First-principles data

W₃Au in Pm3̄n, No. 223 | DFT-LDA (remark: doubtful: it includes the strain energy of another functional's geometry) | formation enthalpy 0.3 eV atom⁻¹